[DFT-r2SCAN] LaFeGa4 in Cmcm, No. 63: d_NN(Fe–Ga) = 2.38 Å, NN Ga–Ga separation = 2.56 Å, d_NN(La–Ga) = 3.07 Å
[r²SCAN+rVV10] ReO2Cl3 in Pnnm, No. 58: d_NN(Re–O) = 1.68 Å, d_NN(Re–Cl) = 2.27 Å
[DFT-r2SCAN] Li3Ca2TaO6 in C2/m, No. 12: d_NN(Ta–O) = 2.00 Å, d_NN(Li–O) = 2.02 Å, d_NN(Ca–O) = 2.31 Å
[r²SCAN+rVV10] Cs2Na2NpTe4 in C2/m: d_NN(Na–Te) = 2.97 Å, d_NN(Np–Te) = 3.09 Å, d_NN(Cs–Te) = 3.80 Å